Crystal	Symmetry	Case	Method	Remark	Binding energy (of the most stable configuration found, positive if they attract) [eV]
Cu	#225	interstitial-interstitial C–O complex, supercell size: 108 sites	r2SCAN meta-GGA	not checked against measurements	0.117